formula  symmetry  system  functional  result
In$_{26}$SbN$_{27}$  F-43m  -  r2SCANh  calculated density 6.90 g/cm³; decomposition energy (negative if stable) 53 meV per atom
Pd9ZnSb2  P4/mmm  -  PBEsol  total magnetic moment per atom 0.00 μB/atom
ordered Mg$_{0.25}$Hg$_{0.5}$Zn$_{0.25}$Te  I-42m  -  r2SCAN+rVV10  calculated density 6.37 g/cm³; decomposition energy (negative if stable) 14 meV per atom; cohesive energy per atom 2.33 eV per atom
Sb$_{4}$Te$_{2}$S  R-3m  neutral V$_{\mathrm{S}}$ center  r2SCAN+rVV10  change in total supercell magnetisation on introducing a vacancy 0.00 μ_B